Calculated properties

GaAlAs$_{2}$ in P3m1 by PBE0@PBE => calculated E$_{g}$^dir 2.185 eV
SnSiGe2 in P-4m2, -2.25% biaxial strain in the (001) plane, other dimensions held by PBE0 => calculated E$_{g}$^dir 1.524 eV
PtO in P4$_{2}$/mmc by B1WC => calculated E$_{g}$^dir 0.738 eV
CdAlSbSe in R3m, -3% biaxial strain in the (0001) plane, other dimensions held by HSE06 hybrid DFT => calculated E$_{g}$^dir 1.276 eV, E$_{strain}$ 21.55 meV per atom, average in-plane stress (tensile positive) -4.222 GPa
InAl$_{2}$P$_{3}$ in I$\bar{4}$m2, at p = 8 GPa by DD-RSH-CAM => calculated E$_{g}$^dir 2.496 eV
GaAl$_{4}$As$_{4}$Sb in I$\bar{4}$m2 by GW (G₀W₀@HSE06) => calculated E$_{g}$^dir 1.863 eV
BaSr2ZnTe4 in P2/m by HSE06 hybrid DFT => calculated E$_{g}$^dir 1.210 eV
Pb$_{2}$H$_{2}$O$_{2}$ClBr in P3m1 by AM05 => calculated E$_{g}$^dir 3.266 eV